According to r²SCAN+rVV10, C<sub>4</sub>H<sub>12</sub>GaNO in P2<sub>1</sub>/c, no. 14 has an electron effective mass along [010] of 0.58 m_e, an electron effective mass m<sub>e</sub>* at 17° from the (001) normal of 0.71 m_e and an electron effective mass in a direction tilted 17 degrees from the a axis of 1.3 m_e.